We ran r²SCAN+rVV10 on As2Na8Po (#71) and found that its electron occupation of the 4s subshell per arsenic atom is 1.8, its mean energy of the filled arsenic 4s states measured from the valence band edge is -9.07 eV, its electron occupation of the 4p subshell per arsenic atom is 4.8, its mean energy of the filled arsenic 4p states measured from the valence band edge is -0.90 eV, its electron occupation of the 6p subshell per polonium atom is 5.2 and its mean energy of the filled polonium 6p states measured from the valence band edge is -2.41 eV.
When Cr2Ge4MgO12 (#5) is calculated with r²SCAN+U, the T_Curie is 9.2 K, the molecular-field ordering temperature is 15 K, the Curie-Weiss temperature θ_CW is 15 K, the spin-wave bandwidth is 4.8 meV, the spin wave stiffness D is 7.3 meV Å² and the A_exch is 0.08 pJ/m.
We ran DFT (r2SCAN) on COS2Sc4 (#10) and found that its PDOS(E_F) of scandium 3d orbitals per eV per atom of Sc is 0.62, its PDOS(E_F) of carbon 2p orbitals per eV per atom of C is 0.066, its PDOS(E_F) of oxygen 2p orbitals per eV per atom of O is 0.049 and its PDOS(E_F) of sulfur 3p orbitals per eV per atom of S is 0.064.
We ran r²SCAN+U on AlCrO4 (Cmmm) and found that its K_0 is 221 GPa.
We ran r²SCAN+U+rVV10 on AgV2Br6 (P-31m) and found that its ε_2 at 3 eV excluding the intraband (Drude) term is 0.99 and its ε_2 at 5 eV excluding the intraband (Drude) term is 4.6.
We ran DFT (r2SCAN) on BiRh2Sb (#187) and found that its ħω_p is 6.22 eV, its root-mean-square Fermi velocity is 7.61 ×10⁵ m/s, its ρ_0 × λ is 10.1 ×10⁻¹⁶ Ω m², its lowest Drude plasma frequency is 5.38 eV, its maximum plasma frequency is 6.61 eV and its resistivity × MFP along the best axis is 8.85 ×10⁻¹⁶ Ω m².
We ran DFT (r2SCAN) on MgNi2Sb2Ti (#122) and found that its Pugh's ductility index (B/G) is 1.60, its longitudinal sound velocity is 5.59 km s⁻¹, its transverse acoustic velocity is 3.26 km s⁻¹, its mean acoustic wave velocity is 3.62 km s⁻¹, its Debye temperature is 414 K and its κ_min is 1.0 W m⁻¹ K⁻¹.
When Ca5O15Ta4 (#165) is calculated with r²SCAN + spin-orbit coupling, the r2SCAN band gap with spin-orbit coupling is 4.14 eV.